First-principles data

Task: estimate the r2SCAN+U result for C₂CeO₆Rb (C2/c).
Answer: site-resolved magnetic moment (Ce) 0.95 Bohr magnetons

Q: What does DFT-r2SCAN give for L12 triiron aluminide?
A: The site-resolved magnetic moment (Fe) is 2.58 Bohr magnetons and the site-resolved magnetic moment (Al) is -0.18 Bohr magnetons.
When Fe3Al (D03, Fm-3m) is measured, the ordered moment is 1.46 μB (for Fe, 298 K, A site, neutron diffraction).

Task: estimate the r2SCAN+U result for Br₄FPu₂ (R3̄m).
Answer: site-resolved magnetic moment (Pu) 4.70 Bohr magnetons

Q: What does DFT-r2SCAN give for Cs2AlF6 (Fm-3m)?
A: The site-resolved magnetic moment (F) is 0.16 Bohr magnetons.

Task: estimate the DFT-r2SCAN result for Co₂MnNPt (P4/mmm).
Answer: site-resolved magnetic moment (Mn) 3.21 Bohr magnetons, site-resolved magnetic moment (Co) 1.68 Bohr magnetons, site-resolved magnetic moment (Pt) 0.35 Bohr magnetons and site-resolved magnetic moment (N) 0.05 Bohr magnetons

Q: What does DFT-r2SCAN give for Fe₄TaW (F4̄3m)?
A: The site-resolved magnetic moment (Ta) is -0.13 Bohr magnetons, the site-resolved magnetic moment (W) is 0.25 Bohr magnetons and the site-resolved magnetic moment (Fe) is 2.49 Bohr magnetons.

Q: What does DFT-r2SCAN give for Co₁₅La₂Mg₂ (R3̄m)?
A: The site-resolved magnetic moment (La) is -0.26 Bohr magnetons and the site-resolved magnetic moment (Mg) is -0.09 Bohr magnetons.

Task: estimate the r2SCAN+U result for NiO₆PtY₂ (P2₁/c).
Answer: site-resolved magnetic moment (Ni) 1.66 Bohr magnetons and site-resolved magnetic moment (Pt) 0.05 Bohr magnetons